Simulation summary

| Crystal | Space group | System | Theory | Energy of cleavage [J m⁻²] |
|---|---|---|---|---|
| TaMoTe₄ | No. 31 | freestanding sheet, 1L | DFT (LDA) | 0.42 |
| V₂Sn₃S₁₀ | No. 12 | freestanding sheet, 2-layer | r2SCAN+D3(BJ) | 0.35 |
| Li2PdBr6 | P-31m | sheet, 1 layer | rVV10 | 0.25 |
| MnCo₂Se₆ | No. 12 | freestanding sheet, 2-layer | rVV10 | 0.61 |
| B₂S₂O₉ | No. 5 | freestanding sheet, 1L | HSE06+D3 | 0.17 |
| Hf₃SnSe₈ | No. 10 | freestanding sheet, 1L | r2SCAN+D3(BJ) | 0.32 |
| AlCl3 | R-3 | sheet, 4 layers | HSE06+D3 | 0.15 |
| tetragonal BiOCl | - | freestanding sheet, 2-layer | DFT (LDA) | 0.38 |
| InGa₅Te₃Se₃ | No. 8 | freestanding sheet, 2-layer | HSE06+D3 | 0.20 |
| ZrTeS4 | C2/m | sheet, 3 layers | PET-MAD-S 1.6+D3(BJ) (machine-learned potential) | 0.34 |
| Ga3TeSeS | Cm | sheet, 2 layers | HSE06+D3 | 0.19 |
| Na2HfI6 | R-3 | sheet, 3 layers | HSE06+D3 | 0.13 |